{"compound": "F4RbSc (010) surface", "space_group": "Cmcm", "method": "r2SCAN+rVV10", "surface energy per unit area [J/m²]": 0.34}
{"compound": "RbAlP", "space_group": "C2/m", "method": "r2SCAN+rVV10", "bulk elastic modulus [GPa]": 35}